Computed values

According to ωB97M-V//ωB97X-D3(BJ), the gas-phase dissociation HfCl2(OMe)2 → HfCl(OMe)2 + Cl (remark: not checked against measurements) has a bond dissociation energy at 0 K of 5.36 eV.
According to HSE06 on r2SCAN geometries, an O atom (neighbours Ga at 1.88 Å (which has 4 O), In at 2.13 Å (5 O), In at 2.20 Å (5 O), In at 2.59 Å (4 O); 2.74 Å from the defect) at an O vacancy (charge 0; the missing O was bonded to 2 In and 1 Zn; nearest metals In at 2.0 Å, Zn at 2.1 Å, In at 2.6 Å, In at 2.7 Å and Ga at 3.4 Å) in amorphous mixed oxide of indium, gallium and zinc in the atomic proportions 3:1:1 (remark: such values missed their lab check; a learned potential made the glass; it may ionize in a larger cell) has a quadrupole coupling C_Q of ¹⁷O of 2.94 MHz and a field-gradient asymmetry η of 0.37.
According to transition-state theory on r2SCAN+rVV10, HfI4 adsorbed on bare cubic TaN(100), distorted (lateral cell area: 1.54 nm²) (remark: not checked against measurements; a structure isn't fully relaxed; the ideal slab's distortion is peculiar to this cell) has a Arrhenius activation energy of molecular desorption (250 °C) of 4.40 eV, a log10 of the prefactor of molecular desorption in s⁻¹ (250 °C) of 18.9, a log10 of the rate constant of molecular desorption in s⁻¹ (150 °C) of -33.6, a log10 of the rate constant of molecular desorption in s⁻¹ (250 °C) of -23.5, a log10 of the rate constant of molecular desorption in s⁻¹ (350 °C) of -16.7 and a log10 of the rate constant of molecular desorption in s⁻¹ (450 °C) of -11.9.
At the scalar-relativistic r2SCAN level, a pair of neutral I and Au atoms in vacuum (lowest potential curve found, separated-atom asymptote set to zero) (remark: not checked against measurements) shows an interaction energy (1.5 Å apart) of 35.65 eV, an interaction energy (1.6 Å apart) of 21.91 eV, an interaction energy (1.8 Å apart) of 6.929 eV, an interaction energy (2 Å apart) of 0.550 eV, an interaction energy (2.2 Å apart) of -1.942 eV and an interaction energy (2.4 Å apart) of -2.673 eV.
At the hybrid DFT (HSE06) level, Ge_Te in alpha-arsenic telluride (Wyckoff letter i, multiplicity 4, bonded to 3 As, mean bond length 2.80 Å) (remark: this charge state isn't settled) shows a distance from the Ge atom to its nearest neighbour, As (charge +2) of 2.51 Å, a displacement of the Ge atom from the lattice site (charge +2) of 1.46 Å, a distance from the Ge atom to its nearest neighbour, As (charge -2) of 2.51 Å and a displacement of the Ge atom from the lattice site (charge -2) of 0.24 Å.
According to one-shot HSE06 on r2SCAN+rVV10 orbitals and geometries, an m-HfO₂ (-101) slab in vacuum (P21/c, 8 cation layers) (HCl uptake: 1 per 35 Å² per face) (remark: not checked against measurements) has a surface energy (mean of both faces, relative to the crystal and free HCl at 0 K) of 0.40 J/m², an energy relative to the bulk monoclinic (P21/c) phase and free HCl at 0 K of 109.2 meV per cation and an energy change from the bare film (per HCl taken up, negative if favorable) of -2.315 eV.
According to RPBE, diffusion of Pt along the fcc Cu Σ5 (210)[001] symmetric tilt GB (remark: the same calculation in r2SCAN missed its lab check) has an energy of the substitutional Pt above the most stable state of Pt there of 0.00 eV, an energy of the pair of substitutional Pt and a vacancy on Cu sites above the most stable state of Pt there of 0.38 eV and an energy of the Pt interstitial or interstitialcy above the most stable state of Pt there of 0.26 eV.
According to r2SCAN-D4//ωB97X-D3(BJ), the gas-phase dissociative electron attachment e⁻ + InMe(hfac) → In(hfac)⁻ + CH3 (hfac: hexafluoroacetylacetonato) (remark: not checked against measurements) has a thermochemical threshold energy at 0 K of -1.06 eV.
According to HSE06 on r2SCAN geometries, an O atom (bonded to 2 In and 2 Ga; 3.08 Å from the defect) at an O vacancy (charge 0; the missing O was bonded to 3 In; nearest metals In at 1.9 Å, In at 2.0 Å, In at 2.1 Å, Zn at 2.9 Å and Ga at 3.4 Å) in amorphous InGaZnO₄ quenched at 3 K/ps (remark: such values missed their lab check; a learned potential made the glass) has a quadrupole coupling C_Q of ¹⁷O of -3.89 MHz.
At the B2GP-PLYP-D3(BJ)//ωB97X-D3(BJ) level, the gas-phase dissociative electron attachment e⁻ + Mg(OH)(OEt) → Mg(OH) + OEt⁻ (remark: not checked against measurements) shows a thermochemical threshold energy at 0 K of 2.43 eV.
According to rev-vdW-DF2, the reaction 1/3 Ru3(CO)12(g) → Ru(s) + 4 CO(g) (remark: this method missed its lab check, putting depositions too far uphill) has an electronic reaction energy of 3.20 eV, a reaction free energy with each gas at 1 bar (200 °C) of 0.40 eV, a reaction free energy with each gas at 1 bar (300 °C) of -0.13 eV and a reaction free energy with each gas at 1 bar (400 °C) of -0.66 eV.
According to r2SCAN+rVV10, Si(100)-(2×1), with one H on each dimer atom, after adsorbing 3.4 HF per nm² (1.18 nm² cell) (remark: a rebuilt layer, which a real surface needn't reach; from a provisional projection) has a mean ICOHP of the intact back bonds to Si before the modification (surface Si bonded to 1 H of the added atoms) of -5.47 eV and a mean ICOHP of the intact back bonds to Si after the modification (surface Si bonded to 1 H of the added atoms) of -5.61 eV.
At the transition-state theory on r2SCAN+rVV10 level, MoCl5 adsorbed on a full inhibitor layer of aniline (bound by aniline → C6H6N* + ½ H2; 2.0 per nm²), less one molecule per cell, on bare Co(0001) (1.47 nm² cell) (remark: not checked against measurements; with estimated vibrations) shows a Arrhenius activation energy of molecular desorption (400 °C) of 4.97 eV, a log10 of the prefactor of molecular desorption in s⁻¹ (400 °C) of 17.9, a log10 of the rate constant of molecular desorption in s⁻¹ (250 °C) of -30.0, a log10 of the rate constant of molecular desorption in s⁻¹ (400 °C) of -19.3 and a log10 of the rate constant of molecular desorption in s⁻¹ (550 °C) of -12.5.
According to DFT (r2SCAN), polar orthorhombic (Pca21) ZrO₂ with Y on 6.25% of the cation sites and compensating vacancies on 1.56% of the O sites (ε = +2% (biaxial), (111) film, Zr₃₀Y₂O₆₃ SQS supercell, uniform P reversal, spacer and polar layers trading places) (remark: not checked against measurements) has a switching barrier of 14.0 meV per formula unit, an energy of the reversed state relative to the start, with the dopants left in place of 8.2 meV per formula unit and a spontaneous polarization (half the charge switched along c) of 37.9 μC/cm².
According to ωB97X-D3(BJ), gaseous SnH2Cl⁺ (singlet, cation of: chlorodihydridotin) has a harmonic wavenumber (mode 1 of 6 in ascending order) of 458 cm-1, a harmonic wavenumber (mode 2 of 6 in ascending order) of 459 cm-1, a harmonic wavenumber (mode 3 of 6 in ascending order) of 576 cm-1, a harmonic wavenumber (mode 4 of 6 in ascending order) of 656 cm-1, a harmonic wavenumber (mode 5 of 6 in ascending order) of 2067 cm-1 and a harmonic wavenumber (mode 6 of 6 in ascending order) of 2106 cm-1.
According to LAK on r2SCAN geometries, a Ga atom (neighbours O at 1.80, 1.82, 1.85 and 1.92 Å; nearest metal Ga at 2.93 Å; 2.25 Å from the defect) at an O vacancy holding one H (charge 0; as H on metal; the missing O was bonded to 3 Ga; nearest metals Ga at 1.1 Å, Ga at 1.8 Å, Ga at 3.0 Å, Ga at 3.5 Å and Ga at 3.7 Å) in Ga₂O₃ with an amorphous structure (remark: not checked against measurements; a learned potential made the glass; the isotropic part lacks core polarization; this form is never the stable one in HSE06) has an isotropic ⁶⁹Ga hyperfine coupling of -26.2 MHz, a principal ⁶⁹Ga hyperfine value (smallest in size) of -23.1 MHz, a principal ⁶⁹Ga hyperfine value (middle in size) of -27.5 MHz and a principal ⁶⁹Ga hyperfine value (largest in size) of -27.9 MHz.
At the PBE0-D3(BJ)//ωB97X-D3(BJ) level, gaseous Ta(NtBu)F3 (name: (tert-butylimido)trifluorotantalum) (remark: not checked against measurements) shows a vertical ionization energy of 9.56 eV, an adiabatic ionization energy of 8.98 eV, an adiabatic electron affinity of 0.62 eV and an anion vertical detachment energy of 2.06 eV.
According to r2SCAN+rVV10//rev-vdW-DF2, Ir(CH₂CHCH₂)(CO)₂(a) → Ir(CH₂CHCH₂)(CO)(a) + CO(a), IrAl(110), Al/Ir termination (remark: this method puts whole depositions too far uphill) has a reaction energy (each species adsorbed separately) of -0.53 eV.
At the optB88-vdW//rev-vdW-DF2 level, the cyclic adsorbate cyclo[CH₂CH₂CH₂CHCH] on a Mo(321) slab (remark: the same calculation in rev-vdW-DF2 missed its lab check) shows an adsorption energy (negative if bound) of -1.86 eV and a formation energy (against CH4(g) and H2(g)) of 2.94 eV.
According to rev-vdW-DF2, the reaction TiCpCl3* + SiI3* → TiCpCl2* + SiClI3* on Si-terminated C54-TiSi2(111) (remark: this method puts whole depositions too far uphill) has a reaction energy (each species adsorbed separately) of 0.67 eV.
According to transition-state theory on HSE06-D3(BJ)//r2SCAN+rVV10 with a ωB97M-V cluster correction, the etch step (*O)3Si(OH) + HF(g) → (*O)2SiF(OH) + *OH (HF breaking the Si-O back bond) on amorphous SiO₂ with 1.4 × 10¹⁴ free OH groups/cm² (initial coordination shell of the reacting Si: 4 O at 1.62, 1.63, 1.65 and 1.66 Å, scissile bond 1.66 Å, supercell area 1.45 nm²) (remark: r2SCAN+rVV10 missed its lab check on barriers; one patch of a glass that a learned potential made; one site of one small amorphous model; the surface is metastable, as it has a lower form) has a log10 of the rate of crossing the barrier in s⁻¹ (from the gas at 1 Torr, per free site, 25 °C) of -4.8, a log10 of the rate of crossing the barrier in s⁻¹ (from the gas at 1 Torr, per free site, 250 °C) of -1.7, a log10 of the rate of crossing the barrier in s⁻¹ (from the gas at 1 Torr, per free site, 600 °C) of 0.0, a log10 of the rate constant of crossing the barrier in s⁻¹ (from the adsorbed state, 25 °C) of -0.7, a log10 of the rate constant of crossing the barrier in s⁻¹ (from the adsorbed state, 250 °C) of 4.7 and a log10 of the rate constant of crossing the barrier in s⁻¹ (from the adsorbed state, 600 °C) of 7.5.
According to HSE06 on r2SCAN geometries, a Ga atom (bonded to 4 O; 3.90 Å from the defect) at an O vacancy holding one H (charge -1; as H on metal; the missing O was bonded to 2 In and 2 Ga; nearest metals In at 2.0 Å, In at 2.3 Å, Ga at 2.3 Å, Ga at 2.3 Å and In at 2.9 Å) in amorphous mixed oxide of indium, gallium and zinc in the atomic proportions 3:2:1 (remark: such values missed their lab check; a learned potential made the glass; it may ionize in a larger cell; metals trap two of the electrons, and in HSE06 such forms are almost never as stable as charge +1; the sign means little, as η is near 1) has a quadrupole coupling C_Q of ⁷¹Ga of -16.7 MHz.
At the r2SCAN with semicore states level, an In atom (bonded to 6 O at 2.09 to 2.48 Å) in amorphous In-Zn oxide (In:Zn = 1:1) (defect-free, quenched sample 2) (remark: such values missed their lab check, which had only other elements; a learned potential made the glass) shows a quadrupole coupling C_Q of ¹¹⁵In of 347 MHz.
According to HSE06 (relaxed in HSE06), the N_O defect in a-In-Zn-O (In/Zn = 1/5) (O site originally coordinated by four Zn atoms at 1.96, 1.99, 2.01 and 2.09 Å) (remark: a learned potential made the glass; not checked against measurements, and a related check on crystals missed; one site in one model) has a reaction energy of filling the O vacancy (negative if favourable) (from ½N2, charge 0 when empty and -1 when filled, Fermi level at the conduction band minimum) of 0.51 eV and a reaction energy of filling the O vacancy (negative if favourable) (from ½N2, charge +2 when empty and -1 when filled, Fermi level at the conduction band minimum) of 1.09 eV.